Calculated properties

Formula & Symmetry & Method & Result \\
\hline
Li4MgO3(10-17) surface & R-3m & DFT-r2SCAN & surface energy 0.95 J/m2 \\
Ti3BeGe4Sb2 & P4/nmm & DFT-r2SCAN & shear modulus 83 GPa; Young's modulus 200 GPa \\